According to DD-RSH-CAM, the strontium titanium tin oxide Sr3Ti2SnO9 in No. 164 has a calculated Eg of 5.50 eV. According to LAK, MoRuHg intermetallic in No. 107 (on the lattice of MoRuAu) has a calculated Eg of 0.00 eV. According to HSE, SrAl2Te2Se2 in No. 30 has a calculated Eg of 2.98 eV. According to DD-r2SCANH, BaMgSeS in No. 25 has a calculated Eg of 3.70 eV.